First-principles data

We ran optB86b-vdW on a 5-layer stack of BN in Ab Bc Cb Ac Ca stacking (sites lettered from the bottom, anions in capitals) (remark: not checked against measurements) and found that its atom-averaged electrostatic potential of layer 2 minus that of layer 1 (counting from the bottom) is 161.0 mV, its atom-averaged electrostatic potential of layer 3 minus that of layer 2 (counting from the bottom) is 1.1 mV, its atom-averaged electrostatic potential of layer 4 minus that of layer 3 (counting from the bottom) is -141.7 mV and its atom-averaged electrostatic potential of layer 5 minus that of layer 4 (counting from the bottom) is -25.9 mV.
When an O atom (bonded to 3 Ga at 1.89 to 1.91 Å) (the higher in coupling of 2 such) in amorphous indium gallium oxide with an atomic In:Ga ratio of 1:5 (defect-free, quenched sample 1) is calculated with r2SCAN (remark: such values missed their lab check; a learned potential made the glass), the C_Q(¹⁷O) is 5.99 MHz and the η_Q is 0.55.
We ran PBEsol on the band of the Si-H stretch of SiH bonded to three Si (2 modes per cell) at the reacting site before the step SiH2CH3* → SiH* + CH4(g) (at two bonded surface atoms (Si-SiH2CH3 and Si-H)) on otherwise H-covered Si(110) (1.3 nm² cell) and found that its intensity-weighted average harmonic wavenumber is 2083 cm^-1.
We ran LDA on SrTiO₃ with the perovskite structure ((110) film clamped to the lattice of SrIrO3, space group Cc, pseudocubic axes a ≤ b) (remark: the same calculation in PBEsol on the r2SCAN+rVV10 structure missed its lab check) and found that its aa component of the electronic dielectric tensor is 6.28, its relative permittivity at optical frequencies for E ∥ b is 6.28 and its high-frequency dielectric constant along c is 6.17.